Calculated properties

Task: estimate the PBEsol result for MgZnS2 in Cm.
Answer: volume 20.8 Å³/atom